DFT results

Crystal & Space group & Functional & Result \\
\hline
Mg$_3$Ni & #136 & r2SCAN & average QTAIM atomic volume of Mg 9.7 Å³; average QTAIM atomic volume of Ni 49.2 Å³ \\
C$_{17}$H$_{12}$BrCl$_4$NO$_2$ & #4 & r²SCAN+rVV10 & average QTAIM atomic volume of C 9.3 Å³; average QTAIM atomic volume of H 6.3 Å³; average QTAIM atomic volume of O 15.4 Å³; average QTAIM atomic volume of N 15.9 Å³; average QTAIM atomic volume of Br 36.8 Å³; average QTAIM atomic volume of Cl 29.2 Å³ \\
SrMnFeC$_2$ & #119 & r2SCAN & average QTAIM atomic volume of Sr 18.2 Å³; average QTAIM atomic volume of Mn 9.9 Å³; average QTAIM atomic volume of Fe 10.5 Å³; average QTAIM atomic volume of C 14.5 Å³ \\
Sc$_8$P$_3$Te$_4$S & #166 & r2SCAN & average QTAIM atomic volume of Sc 11.5 Å³; average QTAIM atomic volume of P 28.7 Å³; average QTAIM atomic volume of Te 35.9 Å³; average QTAIM atomic volume of S 26.7 Å³ \\
CsHg(CO3)2 & C2/c & r2SCAN & average QTAIM atomic volume of Cs 35.9 Å³; average QTAIM atomic volume of Hg 23.2 Å³; average QTAIM atomic volume of C 3.3 Å³; average QTAIM atomic volume of O 17.5 Å³ \\
Cu$_3$AuSn & #198 & r2SCAN & average QTAIM atomic volume of Cu 13.2 Å³; average QTAIM atomic volume of Au 20.5 Å³; average QTAIM atomic volume of Sn 18.3 Å³ \\
Rb2UCl4F2 & C2/m, #12 & r²SCAN+U & average QTAIM atomic volume of Rb 28.5 Å³; average QTAIM atomic volume of U 18.6 Å³; average QTAIM atomic volume of Cl 33.9 Å³; average QTAIM atomic volume of F 18.3 Å³ \\
La$_3$PdSi$_3$ & #44 & r2SCAN & average QTAIM atomic volume of La 24.3 Å³; average QTAIM atomic volume of Pd 23.4 Å³; average QTAIM atomic volume of Si 25.1 Å³ \\